Calculated properties

Co4Ti3Sb3 (space group Imm2, #44), (1 0 0) surface plane by r2SCAN => surface energy 1.50 J/m2
Lu3GdO6 (space group Ia-3, #206), (1 0 0) surface plane by r2SCAN => surface energy 2.47 J/m2
Ta2Th2C3 (space group C2/m, #12), (0 0 1) surface plane by PBEsol => surface energy 1.37 J/m2
Zr2HfSi (space group P42/n, #86), (2 0 1) surface plane by r2SCAN => surface energy 2.07 J/m2
InAuPd2 (space group P4/mmm, #123), (1 1 1) surface plane by r2SCAN => surface energy 1.17 J/m2
HfMgS2 (space group P63/mmc, #194), (10-11) surface plane by r2SCAN (remark: may be polar) => surface energy 0.97 J/m2
Sr5As2Te2 (space group Cmcm), (131) surface by r²SCAN+rVV10 => surface energy 0.59 J/m2
Sn3MnO8 (space group P2/c, #13), (2 1 -1) surface plane by r²SCAN+rVV10 => surface energy 1.62 J/m2
Sn2Ta2O7 (space group C2/c), (51-1) surface by r²SCAN+rVV10 => surface energy 0.93 J/m2
Ru2GdSi (space group Cmcm, #63), (1 0 0) surface plane by r2SCAN => surface energy 1.86 J/m2
VNbSn2B4O6N4 (space group P312, #149), (10-13) surface plane by r2SCAN => surface energy 1.15 J/m2
Sr9Bi2Te6 (space group P-1), (011) surface by r²SCAN+rVV10 (remark: may be polar) => surface energy 0.79 J/m2
beta′-molybdenum trioxide, (0 0 1) surface plane by r²SCAN+U+rVV10 => surface energy 0.46 J/m2
SrAcAlTiO6 (space group P42/mmc), (001) surface by r2SCAN => surface energy 1.51 J/m2
SnPd4Sb3 (space group Imm2, #44), (1 0 0) surface plane by r2SCAN => surface energy 0.88 J/m2
YNi2Zn3 (space group P6/mmm), (30-31) surface, no spin by PBEsol => surface energy 1.62 J/m2
V4TlS8 (space group R3m, #160), (10-14) surface plane by r2SCAN => surface energy 0.20 J/m2
W2ZnLa5SrO13Cl5 (space group P-1, #2), (1 -1 0) surface plane by r²SCAN+rVV10 => surface energy 0.73 J/m2
Ag11MnGeAs3Se16 (space group Cm), (021) surface by r²SCAN+rVV10 => surface energy 0.35 J/m2
SnTlSbO6 (space group P312, #149), (0001) surface plane, same facet, different termination by r2SCAN (remark: may be polar) => surface energy 1.52 J/m2
Ga4In20PdRh11Te4 (space group Amm2, #38), (0 1 1) surface plane by r2SCAN => surface energy 0.94 J/m2
LuTlF6 (space group R-3, #148), (01-12) surface plane by r2SCAN => surface energy 0.62 J/m2
MnFe3Si4 (space group Im-3m), (110) surface, no spin by r2SCAN => surface energy 2.15 J/m2
RuBi6O12 (space group P-1, #2), (1 -1 0) surface plane by r2SCAN => surface energy 0.29 J/m2
Ag8InAl6TcF32 (space group P-1), (22-1) surface by r2SCAN => surface energy 0.51 J/m2
SnBa3Si3Se (space group Cc, #9), (0 1 0) surface plane by r²SCAN+rVV10 => surface energy 0.57 J/m2
Ti3Zn4Ge3O16 (space group R32, #155), (10-11) surface plane by r2SCAN (remark: may be polar) => surface energy 1.73 J/m2
ZnCu4Y4Ca (space group P4/m, #83), (2 1 1) surface plane by r2SCAN => surface energy 1.10 J/m2
Rb2Na (space group P63/mmc), (10-10) surface by r²SCAN+rVV10 => surface energy 0.07 J/m2
ScTiRh2SbTe (space group P-4m2), (113) surface by r2SCAN => surface energy 1.42 J/m2
Sc2Co3Si5 (space group C2/c), (010) surface by r2SCAN => surface energy 1.67 J/m2
SrBaC3 (space group Cm, #8), (0 0 1) surface plane by r²SCAN+rVV10 (remark: may be polar) => surface energy 0.71 J/m2